Task: estimate the r2SCAN+rVV10 result for the short-circuited W(110)/Pca2_1-Hf₀.₅Zr₀.₅O₂(001)/W(110) heterostructure (8 cation planes thick, ordered alloy, at -2% biaxial strain, bcc W strained to fit the film, abrupt single-domain model, polarization counted from cubic fluorite, planes counted from the interface that the polarization points away from) (remark: not checked against measurements).
Answer: Fermi-level density of states of cation layer 1 0.10 per eV per cation, Fermi-level density of states of cation layer 2 0.0060 per eV per cation, Fermi-level density of states of cation layer 3 0.00031 per eV per cation, Fermi-level density of states of cation layer 4 2e-05 per eV per cation, Fermi-level density of states of cation layer 5 4.2e-05 per eV per cation and Fermi-level density of states of cation layer 6 0.00049 per eV per cation

Q: What does r2SCAN+rVV10 give for the short-circuited Mo(110)/Pca2_1-Hf₀.₅Zr₀.₅O₂(001)/Mo(110) heterostructure (8 cation planes thick, ordered alloy, bcc Mo strained to fit the film, abrupt single-domain model, polarization counted from cubic fluorite, with Ta in place of all the outermost cations and 1/2 O added for each outermost cation at its top interface, polarized away from the top interface, planes counted from the interface that the polarization points away from) (remark: not checked against measurements)?
A: The Fermi-level density of states of cation layer 1 is 0.13 per eV per cation, the Fermi-level density of states of cation layer 2 is 0.0055 per eV per cation, the Fermi-level density of states of cation layer 3 is 0.00023 per eV per cation, the Fermi-level density of states of cation layer 4 is 1.9e-05 per eV per cation, the Fermi-level density of states of cation layer 5 is 3.6e-05 per eV per cation and the Fermi-level density of states of cation layer 6 is 0.00052 per eV per cation.